First-principles data

PBEsol run on AuCu3-type YSn3 (Pm-3m), -3.6% uniaxial strain along [111] finished: V/N = 24.8 Å^3/atom